formula & space group & method & remark & bulk modulus B0 [GPa] & experimental value \\
\hline
TbGeBi & Cmcm & SevenNet-l3i5 (machine-learned potential) & - & 62 & - \\
TlSe-type KInS2 & No. 140 & PBEsol & - & 27 & - \\
Mg4SSe2Te & Pmm2 & PBEsol & - & 46 & - \\
BaAu & No. 194 & PET-OMAD-S (machine-learned potential) & - & 39 & - \\
Tl6Si5 & No. 167 & PBEsol & - & 49 & - \\
MgLa2InN & No. 123 & SevenNet-l3i5 (machine-learned potential) & - & 71 & - \\
Cd4SO3 & No. 186 & PET-MAD-S 1.6 (machine-learned potential) & - & 92 & - \\
Pt8NiAg & No. 10 & r2SCAN & doubtful & 240 & - \\
Cu2HgSnSe2Te2 & No. 5 & PBEsol & - & 56 & - \\
BaZn3In & No. 107 & PET-MAD-S 1.6 (machine-learned potential) & - & 42 & - \\
Hf3S3SeTe2 & P31m & optB88-vdW & - & 34 & - \\
Ag4Pt2GaSi & P-6m2 & PET-OMAD-S (machine-learned potential) & - & 130 & - \\
K4SiGeAs4 & No. 23 & rev-vdW-DF2 & - & 23 & - \\
HfIr2Ga & No. 139 & PBEsol & - & 239 & - \\
PtCu3 & No. 139 & r2SCAN & - & 190 & - \\
TiMo2SnS8 & No. 10 & rVV10 & - & 40 & - \\
InPd & Pm-3m & PET-OMAD-S (machine-learned potential) & - & 126 & - \\
SrSF & C2/m & PET-MAD-S 1.6 (machine-learned potential) & - & 43 & - \\
ordered VSe1.5Te0.5 & No. 187 & r2SCAN+D3(BJ) & - & 40 & - \\
GaIn2B2As5 & No. 8 & MACE-MPA-0 (machine-learned potential) & - & 66 & - \\
vanadium aluminum carbide & No. 160 & PET-OMat-S (machine-learned potential) & - & 168 & V2AlC (MAX 211): bulk modulus = 201 GPa (anvil cell compression) \\
Sr2Ca2MgCdAs2Sb2 & No. 8 & PBEsol & - & 41 & - \\
ZrSi2CGe2 & No. 44 & PET-MAD-S 1.6 (machine-learned potential) & - & 96 & - \\
CaCu2SiS2Se2 & No. 42 & r2SCAN & - & 64 & - \\
AuPd2In & No. 139 & PBEsol & - & 167 & - \\
BaCa5Si2O2 & No. 44 & PET-OMAD-S (machine-learned potential) & - & 56 & - \\
Zr4PtCu & No. 97 & MACE-MPA-0 (machine-learned potential) & - & 120 & - \\
Cd2Hg4Se3S3 & No. 1 & PBEsol & - & 55 & - \\
NbNiSi & No. 186 & HSE06 & - & 195 & - \\
KAgTe & P63/mmc & PBEsol & - & 27 & - \\
Y3ScS4 & Pm-3m & PBEsol & - & 105 & - \\
Hf3ZrGe4Sb4 & No. 107 & PET-OMAD-S (machine-learned potential) & - & 104 & - \\